DFT results

crystal	symmetry	system	method	remark	result
c-Si	-	Y_Si defect, at the chemical potential limit most favorable to the defect	r²SCAN with HSE06 band edges	-	E_f(q = +1, E_F = E_VBM) 3.86 eV
monoclinic Mo2HfO8	C2/c	Al_Hf defect, at the chemical potential limit most favorable to the defect	r²SCAN with HSE06 band edges	-	E_f(q = +3, E_F = E_VBM) 0.60 eV; E_f(q = +2, E_F = E_VBM) 0.86 eV; E_f(q = +1, E_F = E_VBM) 2.05 eV; E_f(q = -1, E_F = E_VBM) 4.90 eV
type-II clathrate Ge	Fd-3m	Sb_Ge defect, 32e site at (0.22, 0.22, 0.22), most favorable growth conditions for the defect	r²SCAN with HSE06 band edges	further charges may be stable	E_f(q = -1, E_F = E_VBM) 2.92 eV
Al2O3	Pna21	Ti on Al's site, site 4a at 0.17 0.03 0, in the growth that favours it most	r²SCAN with HSE06 band edges	-	E_f(q = 0, E_F = E_VBM) 0.73 eV
InY3O6	R-3	O_i defect, at the chemical potential limit most favorable to the defect	r²SCAN with HSE06 band edges	-	E_f(q = +2, E_F = E_VBM) 1.05 eV
Bi3InO6	R-3	Fe on In's site, site 3a at 0 0 0, in the growth that favours it most	r²SCAN with HSE06 band edges	further charges may be stable	E_f(q = +3, E_F = E_VBM) -1.04 eV; E_f(q = +1, E_F = E_VBM) -1.10 eV; E_f(q = 0, E_F = E_VBM) -0.03 eV
Sc2Ni2O7	Fd-3m	Hf_Sc defect, in equilibrium with the competing phases the host would decompose into	r²SCAN with HSE06 band edges	further charges may be stable	E_f(q = +1, E_F = E_VBM) -1.29 eV; E_f(q = 0, E_F = E_VBM) 0.68 eV
TiMg3SrN4	I4_1/a	Sr_Mg defect, Wyckoff site 16f, x = 0.02, y = 0.41, z = 0.06, optimal growth conditions for forming this defect	r²SCAN with HSE06 band edges	-	E_f(q = +1, E_F = E_VBM) 0.77 eV
CuMgP	Pnma	Mg_i defect, at the chemical potential limit most favorable to the defect	r²SCAN with HSE06 band edges	further charges may be stable	E_f(q = +2, E_F = E_VBM) 2.71 eV; E_f(q = +1, E_F = E_VBM) 3.16 eV; E_f(q = 0, E_F = E_VBM) 3.65 eV
BaAsF7	P-1	La_Ba defect, at the chemical potential limit most favorable to the defect	r²SCAN with HSE06 band edges	-	E_f(q = +1, E_F = E_VBM) -2.68 eV; E_f(q = -1, E_F = E_VBM) 5.93 eV
alpha-Ti4Bi2O11	-	Sn_Bi defect, at the chemical potential limit most favorable to the defect	r²SCAN with HSE06 band edges	-	E_f(q = +1, E_F = E_VBM) -0.50 eV
In6PtGe2O9	Fm-3m	In_Pt defect, at the chemical potential limit most favorable to the defect	r²SCAN with HSE06 band edges	-	E_f(q = +3, E_F = E_VBM) -1.35 eV; E_f(q = +2, E_F = E_VBM) -0.06 eV
MoO3	Pna2_1	O_i defect, at the chemical potential limit most favorable to the defect	r²SCAN with HSE06 band edges	further charges may be stable	E_f(q = +2, E_F = E_VBM) -0.39 eV; E_f(q = +1, E_F = E_VBM) 1.03 eV
Ba5SrO6	C2/m	Ni on Sr's site, in the growth that favours it most	r²SCAN with HSE06 band edges	-	E_f(q = +2, E_F = E_VBM) 0.20 eV; E_f(q = +1, E_F = E_VBM) 0.53 eV
SnBiSbO6	P-31c	W_Sb defect, at the chemical potential limit most favorable to the defect	r²SCAN with HSE06 band edges	further charges may be stable	E_f(q = +1, E_F = E_VBM) -1.23 eV; E_f(q = -1, E_F = E_VBM) 4.84 eV
TmRbP4O12	P2_1/c	Rb_i defect, at the chemical potential limit most favorable to the defect	r²SCAN with HSE06 band edges	further charges may be stable	E_f(q = +1, E_F = E_VBM) -1.85 eV
MgGeTeO6	P-31c	V_Mg defect, in equilibrium with the competing phases the host would decompose into	r²SCAN with HSE06 band edges	-	E_f(q = +3, E_F = E_VBM) 3.35 eV
collinsite (Ca2Mg(PO4)2·2H2O)	-	Ca_Mg defect, at the chemical potential limit most favorable to the defect	r²SCAN with HSE06 band edges	-	E_f(q = 0, E_F = E_VBM) 0.75 eV
KSnO5P	Pna2_1	Al_Sn defect, 4a position (0.25, 0.75, 0.8), optimal growth conditions for forming this defect	r²SCAN with HSE06 band edges	-	E_f(q = 0, E_F = E_VBM) 1.93 eV
TiSn2O4	P42/mbc	Ti on Sn's site, in the growth that favours it most	r²SCAN with HSE06 band edges	further charges may be stable	E_f(q = +2, E_F = E_VBM) -0.13 eV
SnIn2O5	Cmcm	Fe_Sn defect, at the chemical potential limit most favorable to the defect	r²SCAN with HSE06 band edges	further charges may be stable	E_f(q = +3, E_F = E_VBM) 0.06 eV; E_f(q = +2, E_F = E_VBM) 0.61 eV; E_f(q = +1, E_F = E_VBM) -0.23 eV
YBiP2O8	I-4m2	Bi_i defect, at the chemical potential limit most favorable to the defect	r²SCAN with HSE06 band edges	further charges may be stable	E_f(q = +2, E_F = E_VBM) 0.61 eV
La2Zr2O7	C2/m	Dy on La's site, in the growth that favours it most	r²SCAN with HSE06 band edges	-	E_f(q = 0, E_F = E_VBM) 0.33 eV
Cd2OSe	I-42d	Co_Cd defect, at the chemical potential limit most favorable to the defect	r²SCAN with HSE06 band edges	-	E_f(q = +2, E_F = E_VBM) 0.43 eV; E_f(q = +1, E_F = E_VBM) -0.03 eV; E_f(q = 0, E_F = E_VBM) 0.64 eV